At the r2SCAN meta-GGA level, VPt (Pm-3m) (at the lattice parameters of VRu) shows an avg. NN distance rNN of 2.586 Å and a mean distance between the platinum site and the 8 closest atoms of 2.586 Å.

At the DFT (PBEsol) level, Hf2PdN (P63/mmc) shows an elastic stiffness c33 of 364.8 GPa, an elastic stiffness c44 of 67.26 GPa, a ν_VRH of 0.321, a polycrystalline longitudinal sound velocity of 4.718 km s⁻¹, a transverse elastic wave velocity in the polycrystal of 2.422 km s⁻¹ and a Debye temperature ΘD from the average sound velocity of 328.4 K.

At the DFT (PBEsol) level, Zn2SnSe4 (I-4) (remark: without LO-TO splitting) shows a highest optical phonon frequency at Γ of 238 1/cm.

According to rMS-RPBEl, AlAgSeS (P3m1) has a volume per atom of 20.1 Å³ per atom.